Task: estimate the G0W0@ωB97X-D3(BJ)//ωB97X-D3(BJ) result for gaseous GaMe(O2CH) (name: (formato)(methyl)gallium) (remark: not checked against measurements).
Answer: binding energy of the occupied level numbered 13 from the HOMO, degenerate sets counted once 22.3 eV, binding energy of the occupied level numbered 14 from the HOMO, degenerate sets counted once 26.3 eV, binding energy of the occupied level numbered 15 from the HOMO, degenerate sets counted once 30.8 eV and binding energy of the occupied level numbered 16 from the HOMO, degenerate sets counted once 33.9 eV

Q: What does rev-vdW-DF2 give for the reaction Mo((CH3)3CN)2(N(CH3)2)2* → Mo(CH3C(CH2)(CH3)N)((CH3)3CN)(N(CH3)2)2* + H* on Mo(321) precovered with 3.0 N(CH3)2 per nm² (cell cross-section 1.67 nm^2) (remark: this method missed its lab check on clean surfaces' barriers; the program warned about an electronic state; an adsorbed state may be short-lived)?
A: The transition-state energy relative to the adsorbed reactant is 0.53 eV.

Q: What does B3LYP-D4/C-PCM give for the first transition state in the aqueous cleavage of the In-O bond of In(OH)2(H2O)-OZn(OH)(H2O)2 (a cluster model of an oxide of In, Ga, Zn or Sn, such as IGZO or ITO) by oxalic acid (3 further explicit waters, etchant at 1 mol/L, a path on which the metal first binds the new group; at this point: In-O forms)?
A: The imaginary frequency magnitude is 70 cm^-1 and the incipient In–O bond length is 2.621 Å.

Q: What does r²SCAN-D4/SMD//B3LYP-D4 give for rupture of the W–O bond of WO2(OH)-OWO2OH (a molecular model of WO3) on attack by acetic acid in water (3 additional explicit waters, etchant concentration 1 mol/L, via initial coordination of the entering group to the metal) (remark: this method missed its lab check; the change with temperature is unreliable; the metal has fewer neighbors than in many solids, so may react far more easily than its film; the metal may hold too few waters; ωB97M-V's barriers on metals are below measured ones; forms with a further bridge, which can be much lower, were left out)?
A: The lg(k/s⁻¹) per bond from Eyring theory at 80 °C and c(etchant) = 1 mol/L is 6.8.